Calculated properties

GGA-PBEsol predicts that Al4CuPt (100) (C2/m, monoclinic) (13.4 Å thick layer) has a vacuum work function of 4.31 eV.